First-principles data

monoclinic HfO₂, vacancy–Zr complex (V_O–Zr_Hf), charge +1, spin 1/2, on the O site with 3 Hf at a mean 2.08 Å, about C1 symmetry, nucleus: O with 3 Hf at 2.04 to 2.17 Å, 3.73 Å from the atom with the most spin / HSE06 / p-projected spin magnetization within the atom's PAW sphere: 0.006 electrons